We ran r²SCAN on Cu3GeO5 [P2/m] and found that its atomic volume is 10.2 Å^3/atom.

We ran r²SCAN on Ca2Ga2Te5 [Pbca] (no spin) and found that its crystallographic density Dx is 5.01 g/cm³ and its atomization energy per atom is 3.37 eV atom⁻¹.